Calculated properties

With DFT (PBE), we obtain for Sn2GePb (Pmm2) a DOS near EF (about ±0.2 eV) of 0.132 states/eV per atom.

Calculations on InCuO (Cmme) (pressure: 10 GPa) with revPBE yield a DOS near EF (about ±0.2 eV) of 0.186 states/eV per atom.

Calculations on TaRuIrCo (Pmmm) (pressure: 7.5 GPa) with r2SCAN meta-GGA yield a DOS near EF (about ±0.2 eV) of 0.737 states/eV per atom and a ⟨vF⟩ of 4.241 10⁵ m/s.

With DFT (PBEsol), we obtain for hcp Cd a DOS near EF (about ±0.2 eV) of 0.217 states/eV per atom and a ⟨vF⟩ of 14.39 10⁵ m/s.

Calculations on TiReS₃Te (P3m1) with r²SCAN+rVV10 yield a DOS near EF (about ±0.2 eV) of 0.703 states/eV per atom.

Calculations on ScTaCd₂As₂ (F222) with PBE+SOC yield a DOS near EF (about ±0.2 eV) of 0.770 states/eV per atom.

Calculations on WTaCo₆ (P6̄m2) (pressure: 20 GPa) with DFT (PBE) yield a DOS near EF (about ±0.2 eV) of 0.935 states/eV per atom.

Calculations on Co₆PtNi (P6̄m2) (ε_[112̄0] = -1%, uniaxial) with DFT (PBEsol) yield a DOS near EF (about ±0.2 eV) of 0.703 states/eV per atom, a spin polarization ratio near the Fermi energy of -51.70 %, a maximum spin magnetic moment on a single atom of 1.677 Bohr magnetons, a ΔE vs. the undeformed cell of 1.106 meV atom⁻¹ and a σ_uniaxial (tensile > 0) of -3.276 GPa.

With r2SCAN meta-GGA, we obtain for InBe4Au3 (R3) a DOS near EF (about ±0.2 eV) of 0.212 states/eV per atom.

Calculations on L12 NiAu₃ (Pm3̄m) with DFT (PBEsol) (remark: doubtful) yield a DOS near EF (about ±0.2 eV) of 0.614 states/eV per atom and a ⟨vF⟩ of 5.203 10⁵ m/s.

Calculations on Ru with DFT (PBEsol) yield a DOS near EF (about ±0.2 eV) of 0.772 states/eV per atom and a ⟨vF⟩ of 7.073 10⁵ m/s.

Calculations on SnWS₂Se₂ (P3m1) with DFT (PBE) yield a DOS near EF (about ±0.2 eV) of 0.245 states/eV per atom.

Calculations on L12 MnNi₃ with DFT (PBEsol) yield a DOS near EF (about ±0.2 eV) of 1.109 states/eV per atom, a ⟨vF⟩ of 2.244 10⁵ m/s, a spin polarization ratio near the Fermi energy of 11.80 %, a Hill shear modulus of 109.2 GPa, an E_Hill of 278.4 GPa and a stiffness matrix element C11 of 296.5 GPa.

With DFT (PBE), we obtain for MnFePd₃Ni₃ (P4mm) (-0.5% biaxial strain parallel to (001)) a DOS near EF (about ±0.2 eV) of 0.679 states/eV per atom, a spin polarization ratio near the Fermi energy of -37.26 % and a maximum spin magnetic moment on a single atom of 3.671 Bohr magnetons.

With PW91, we obtain for BaPdZnAs2 (C2/m) (+1.6% biaxial strain in the (001) plane) a DOS near EF (about ±0.2 eV) of 0.477 states/eV per atom.

With LDA (VWN), we obtain for MoRhIr₂ (P3m1) a DOS near EF (about ±0.2 eV) of 0.902 states/eV per atom and a ⟨vF⟩ of 4.491 10⁵ m/s.

Calculations on Si2VMo2N5 (R3m) with DFT (PBEsol) yield a DOS near EF (about ±0.2 eV) of 0.438 states/eV per atom.

With LAK, we obtain for ScAg₂Mg (Fm3̄m) (-3.6% biaxial strain parallel to (110)) a DOS near EF (about ±0.2 eV) of 0.581 states/eV per atom and a ⟨vF⟩ of 5.503 10⁵ m/s.

With DFT (PBEsol), we obtain for AlCu (P2₁/m) (+2% biaxial strain parallel to (010)) a DOS near EF (about ±0.2 eV) of 0.223 states/eV per atom and a half-trace of the in-plane stress tensor (compression negative) of 3.277 GPa.

With WC, we obtain for orthorhombic NiGe a DOS near EF (about ±0.2 eV) of 0.305 states/eV per atom.

Calculations on Ni2SiAl (P4/mmm) with PW91 yield a DOS near EF (about ±0.2 eV) of 0.273 states/eV per atom and a ⟨vF⟩ of 7.817 10⁵ m/s.

Calculations on cubic perovskite CaCoO₃ (pressure: 12 GPa) with DFT (PBEsol) yield a DOS near EF (about ±0.2 eV) of 0.643 states/eV per atom, a spin polarization ratio near the Fermi energy of -77.08 % and a maximum spin magnetic moment on a single atom of 1.717 Bohr magnetons.

Calculations on Pd3Bi2AlCl2 (I-4m2) (at 1 GPa) with PBE+D3(BJ) yield a DOS near EF (about ±0.2 eV) of 0.314 states/eV per atom.

With DFT (PBEsol), we obtain for Ag₃Sn (Pm3̄m) (with the lattice vectors of Pt₃Sn) a DOS near EF (about ±0.2 eV) of 0.262 states/eV per atom and a ⟨vF⟩ of 12.41 10⁵ m/s.